{"formula": "Sn2Si3C4Ge", "sg": "P3m1", "case": "-2.25% biaxial strain in the (0001) plane", "xc": "PBEsol", "electronic density of states near the Fermi level (within about 0.2 eV) [states/eV per atom]": 0.145}
{"formula": "La8Te", "sg": "P-62m", "xc": "rev-vdW-DF2", "electronic density of states near the Fermi level (within about 0.2 eV) [states/eV per atom]": 1.384}